Computed values

HSE gives Cs2SrZn2Se4 (C2/m) a calculated electronic band gap of 2.86 eV.
HSE gives Co2S3 (cobalt(III) sulfide) (Pbcn) a calculated electronic band gap of 0.80 eV.
HSE predicts that Rb2NaEuBr6 (Fm-3m) has a calculated electronic band gap of 1.59 eV.
HSE gives PdRuTe4 (P21/c) a calculated electronic band gap of 0.00 eV.